DFT results

At the DFT (r2SCAN) level, CaAg2Au4Al in R-3m shows a principal EFG component V_zz at the Al site of -1.85 ×10²¹ V/m², an EFG asymmetry parameter η at the Al site of 0.00, an absolute value of eQV_zz/h at the aluminum nucleus of 6.55 MHz and a highest ν_NQR(Al) of 1.96 MHz.

According to r²SCAN+rVV10, tetragonal rubidium thallium silver bromide Rb2TlAg2Br7 in I4/mmm, no. 139 has a principal EFG component V_zz at the Rb site of -1.01 ×10²¹ V/m², an EFG asymmetry parameter η at the Rb site of 0.00, an absolute value of eQV_zz/h at the rubidium nucleus of 3.26 MHz, a highest ν_NQR(Rb) of 1.63 MHz, a principal EFG component V_zz at the Tl site of -0.73 ×10²¹ V/m² and an EFG asymmetry parameter η at the Tl site of 0.00.

According to r²SCAN+U, trigonal BaMo(AsO4)2 in P-3, no. 147 has a principal EFG component V_zz at the Ba site of 9.42 ×10²¹ V/m², an EFG asymmetry parameter η at the Ba site of 0.00, an absolute value of eQV_zz/h at the barium nucleus of 53.7 MHz, a highest ν_NQR(Ba) of 26.9 MHz, a principal EFG component V_zz at the Mo site of 13.6 ×10²¹ V/m² and an EFG asymmetry parameter η at the Mo site of 0.02.

At the DFT (r2SCAN) level, monoclinic hafnium niobium oxide HfNbO4 in P21/c, no. 14 shows a principal EFG component V_zz at the Hf site of 20.3 ×10²¹ V/m², an EFG asymmetry parameter η at the Hf site of 0.14, an absolute value of eQV_zz/h at the hafnium nucleus of 1653 MHz, a highest ν_NQR(Hf) of 354 MHz, a principal EFG component V_zz at the Nb site of -5.50 ×10²¹ V/m² and an EFG asymmetry parameter η at the Nb site of 0.37.

According to r²SCAN+U, monoclinic silver copper chromium fluoride AgCuCrF6 in C2/c, no. 15 has a principal EFG component V_zz at the Cr site of -1.38 ×10²¹ V/m², an EFG asymmetry parameter η at the Cr site of 0.55, an absolute value of eQV_zz/h at the chromium nucleus of 5.02 MHz and a highest ν_NQR(Cr) of 2.63 MHz.

At the DFT (r2SCAN) level, tetragonal Y5Mg4Hf intermetallic in P4/mmm, no. 123 shows a principal EFG component V_zz at the Hf site of 10.7 ×10²¹ V/m², an EFG asymmetry parameter η at the Hf site of 0.00, an absolute value of eQV_zz/h at the hafnium nucleus of 874 MHz and a highest ν_NQR(Hf) of 187 MHz.

At the r²SCAN+rVV10 level, monoclinic francium tin sulfide Fr2SnS4 in C2/m, no. 12 shows a principal EFG component V_zz at the Sn site of -17.2 ×10²¹ V/m² and an EFG asymmetry parameter η at the Sn site of 0.34.

According to DFT (r2SCAN), monoclinic potassium dysprosium yttrium oxide K3DyY2O6 in C2/m, no. 12 has a principal EFG component V_zz at the Y site of 8.35 ×10²¹ V/m² and an EFG asymmetry parameter η at the Y site of 0.00.

At the DFT (r2SCAN) level, orthorhombic Mg6Pd5Bi intermetallic in Immm, no. 71 shows a principal EFG component V_zz at the Bi site of 15.2 ×10²¹ V/m², an EFG asymmetry parameter η at the Bi site of 0.10, an absolute value of eQV_zz/h at the bismuth nucleus of 155 MHz and a highest ν_NQR(Bi) of 25.8 MHz.

According to DFT (r2SCAN), Ba2Au3P in Pmm2 has a principal EFG component V_zz at the P site of -7.97 ×10²¹ V/m² and an EFG asymmetry parameter η at the P site of 0.09.

According to DFT (r2SCAN), trigonal Y2Pd4AlSn intermetallic in P-3m1, no. 164 has a principal EFG component V_zz at the Y site of -4.37 ×10²¹ V/m², an EFG asymmetry parameter η at the Y site of 0.00, a principal EFG component V_zz at the Al site of 3.60 ×10²¹ V/m², an EFG asymmetry parameter η at the Al site of 0.00, an absolute value of eQV_zz/h at the aluminum nucleus of 12.8 MHz and a highest ν_NQR(Al) of 3.83 MHz.

At the DFT (r2SCAN) level, orthorhombic Ca4Ag3Ga intermetallic in Pmm2, no. 25 shows a principal EFG component V_zz at the Ga site of 6.50 ×10²¹ V/m², an EFG asymmetry parameter η at the Ga site of 0.41, an absolute value of eQV_zz/h at the gallium nucleus of 26.9 MHz and a highest ν_NQR(Ga) of 13.8 MHz.

According to DFT (r2SCAN), orthorhombic RhPt5In2 intermetallic in Pbam, no. 55 has a principal EFG component V_zz at the Rh site of -2.46 ×10²¹ V/m², an EFG asymmetry parameter η at the Rh site of 0.16, a principal EFG component V_zz at the In site of 0.57 ×10²¹ V/m², an EFG asymmetry parameter η at the In site of 0.30, an absolute value of eQV_zz/h at the indium nucleus of 10.6 MHz and a highest ν_NQR(In) of 1.75 MHz.

According to DFT (r2SCAN), tetragonal Sc2RuZn2 intermetallic in I4/mmm, no. 139 has a principal EFG component V_zz at the Sc site of 0.52 ×10²¹ V/m², an EFG asymmetry parameter η at the Sc site of 0.00, an absolute value of eQV_zz/h at the scandium nucleus of 2.74 MHz, a highest ν_NQR(Sc) of 0.587 MHz, a principal EFG component V_zz at the Ru site of 9.31 ×10²¹ V/m² and an EFG asymmetry parameter η at the Ru site of 0.00.

According to DFT (r2SCAN), tetragonal yttrium cobalt gallium germanide Y2CoGa4Ge2 in I4/mmm, no. 139 has a principal EFG component V_zz at the Y site of 1.03 ×10²¹ V/m², an EFG asymmetry parameter η at the Y site of 0.00, a principal EFG component V_zz at the Co site of 0.88 ×10²¹ V/m², an EFG asymmetry parameter η at the Co site of 0.00, an absolute value of eQV_zz/h at the cobalt nucleus of 8.94 MHz and a highest ν_NQR(Co) of 1.92 MHz.

At the DFT (r2SCAN) level, monoclinic Y3Ni4Zn2 intermetallic in C2/m, no. 12 shows a principal EFG component V_zz at the Zn site of 7.96 ×10²¹ V/m², an EFG asymmetry parameter η at the Zn site of 0.23, an absolute value of eQV_zz/h at the zinc nucleus of 23.5 MHz and a highest ν_NQR(Zn) of 6.97 MHz.